First-principles data

| formula | case | functional | remark | infrared intensity (per cell, summed over both in-plane directions) [km/mol] |
|---|---|---|---|---|
| α-cristobalite SiO2(101) with 4.9 single silanols per nm² | band of the bend of CH bonded to two C and Ru (the 2nd highest in wavenumber of 5 such; one mode per cell) at the reacting site before the step O-Ru(C5H5)* + H2O + H2O → O-Ru(OH)* + CpH + H2O (earlier: RuCp2 binds at O-H and loses Cp as CpH), 1.6 nm² cell | DFT (PBEsol) | not checked against measurements; rough, from few k-points | 0.1 |